Calculated properties

r2SCAN shifted to the HSE06 gap predicts that Al2LaBa3O8 in P2/c, No. 13 has a RI (long-wavelength limit) of 1.91, an ε∞ of 3.65, an index of refraction n for 589 nm light of 2.06, a double refraction at long wavelengths of 0.256, a Δn at 589 nm of 0.548 and a direct optical absorption onset E_onset at 1 μm⁻¹ of 2.55 eV. r2SCAN+U shifted to the HSE06 gap predicts that NaV(SO4)2 in C2/m has a RI (long-wavelength limit) of 1.67, an ε∞ of 2.77, an index of refraction n for 589 nm light of 1.69, a double refraction at long wavelengths of 0.049, a Δn at 589 nm of 0.060 and an Abbe's number of 41. r2SCAN+U shifted to the HSE06 gap gives VBe2RbF8 in R-3, No. 148 a RI (long-wavelength limit) of 1.41, an ε∞ of 1.99, an index of refraction n for 589 nm light of 1.42, a double refraction at long wavelengths of 0.001, a Δn at 589 nm of 0.002 and an Abbe's number of 86. r2SCAN+U shifted to the HSE06 gap gives ZrNiSr2O6 in Fm-3m, No. 225 a RI (long-wavelength limit) of 2.42, an ε∞ of 5.86, an index of refraction n for 589 nm light of 2.68, a direct optical absorption onset E_onset at 1 μm⁻¹ of 2.72 eV, a calculated optical absorption onset relative to Eg of 0.47 eV and a direct optical absorption onset E_onset at 10 μm⁻¹ of 2.82 eV. r2SCAN shifted to the HSE06 gap+SOC gives Pb3CaBr8 in R-3m, No. 166 a RI (long-wavelength limit) of 2.15, an ε∞ of 4.64, an index of refraction n for 589 nm light of 2.28, a double refraction at long wavelengths of 0.071, a Δn at 589 nm of 0.091 and an Abbe's number of 11. r2SCAN shifted to the HSE06 gap predicts that Ta2Sr3O8 in R-3m, No. 166 has a RI (long-wavelength limit) of 1.85, an ε∞ of 3.44, an index of refraction n for 589 nm light of 1.88, a double refraction at long wavelengths of 0.024, a Δn at 589 nm of 0.025 and an Abbe's number of 45. r2SCAN+rVV10 shifted to the HSE06 gap predicts that Rb2PbGeCl6 in P1 has a RI (long-wavelength limit) of 2.01, an ε∞ of 4.02, an index of refraction n for 589 nm light of 2.15, a double refraction at long wavelengths of 0.071, a Δn at 589 nm of 0.140 and a direct optical absorption onset E_onset at 1 μm⁻¹ of 2.44 eV. r2SCAN+rVV10 shifted to the HSE06 gap gives AcDy2Na3Te6 in C2/m, No. 12 a RI (long-wavelength limit) of 2.57, an ε∞ of 6.58, an index of refraction n for 589 nm light of 2.86, a double refraction at long wavelengths of 0.141, a Δn at 589 nm of 0.237 and a direct optical absorption onset E_onset at 1 μm⁻¹ of 2.77 eV. r2SCAN shifted to the HSE06 gap gives Mo2InBi3O12 in C2/c, No. 15 a RI (long-wavelength limit) of 2.26, an ε∞ of 5.10, an index of refraction n for 589 nm light of 2.35, a double refraction at long wavelengths of 0.058, a Δn at 589 nm of 0.072 and an Abbe's number of 20. r2SCAN shifted to the HSE06 gap gives YPm3Na4S8 in R-3m, No. 166 a RI (long-wavelength limit) of 2.23, an ε∞ of 4.98, an index of refraction n for 589 nm light of 2.35, a double refraction at long wavelengths of 0.120, a Δn at 589 nm of 0.148 and an Abbe's number of 14. r2SCAN shifted to the HSE06 gap gives AgZrVO5 in C2/c a RI (long-wavelength limit) of 2.09, an ε∞ of 4.37, an index of refraction n for 589 nm light of 2.17, a double refraction at long wavelengths of 0.100, a Δn at 589 nm of 0.119 and an Abbe's number of 19. r2SCAN shifted to the HSE06 gap predicts that ZnMnCr4Se8 in F-43m has a RI (long-wavelength limit) of 2.98, an ε∞ of 8.91, an index of refraction n for 589 nm light of 3.76, a direct optical absorption onset E_onset at 1 μm⁻¹ of 1.99 eV, a calculated optical absorption onset relative to Eg of 0.78 eV and a direct optical absorption onset E_onset at 10 μm⁻¹ of 2.21 eV.